r2SCAN+D3(BJ)+SOC gives Ti$_{5}$Se$_{4}$ in I4/m a DOS near E$_{F}$ (about ±0.4 eV) of 0.745 states/eV per atom.
vdW-DF2 gives Rh$_{5}$CuAl$_{4}$ in P4/mmm a DOS near E$_{F}$ (about ±0.4 eV) of 0.366 states/eV per atom.
hybrid DFT (HSE06) gives Mg-site Cd in MgIn$_{7}$ in Fm$\bar{3}$m (1 in 4) (remark: doubtful) a DOS near E$_{F}$ (about ±0.4 eV) of 0.477 states/eV per atom.
HISS predicts that L12 Ni$_{3}$In has a DOS near E$_{F}$ (about ±0.4 eV) of 0.297 states/eV per atom, an electron spin polarization in an energy window around E$_{F}$ of -18.99 % and a largest single-site spin moment (m$_{max}$) of 0.580 μB.
N12 gives Ir$_{7}$NiSn$_{4}$ in C2/m a DOS near E$_{F}$ (about ±0.4 eV) of 0.653 states/eV per atom.
r2SCAN+SOC predicts that neutral interstitial C in Ta$_{5}$TiC$_{5}$Si in Cm (36-atom cell) has a DOS near E$_{F}$ (about ±0.4 eV) of 0.326 states/eV per atom.
DFT (LDA) gives Ir-site W (site 1 of 2) in TaIr in Pmma (16.7% W) a DOS near E$_{F}$ (about ±0.4 eV) of 0.739 states/eV per atom.
DFT (r2SCAN) predicts that AgAl in P2$_{1}$/m has a DOS near E$_{F}$ (about ±0.4 eV) of 0.219 states/eV per atom.
DFT (PBEsol) predicts that a neutral Al vacancy (next to 6 Al, 4 Ir and 4 Pt) in Ir2PtNiAl4 in P4mm (32-atom cell) has a DOS near E$_{F}$ (about ±0.4 eV) of 0.330 states/eV per atom.
BLYP predicts that Ga-site In in Mg$_{6}$ZnGa in Amm2 (1 in 8) has a DOS near E$_{F}$ (about ±0.4 eV) of 0.380 states/eV per atom.
optB88-vdW predicts that Ni-site Mn (site 4 of 4) in Pd$_{3}$Ni$_{4}$ in R3m (25% Mn) has a DOS near E$_{F}$ (about ±0.4 eV) of 1.532 states/eV per atom, an electron spin polarization in an energy window around E$_{F}$ of -34.45 %, a total magnetic moment per cell of 6.001 μB and a largest single-site spin moment (m$_{max}$) of 3.167 μB.
MS1 predicts that neutral Ir on the Hf site in ScHfIrRh in F$\bar{4}$3m (32-atom cell) has a DOS near E$_{F}$ (about ±0.4 eV) of 0.578 states/eV per atom.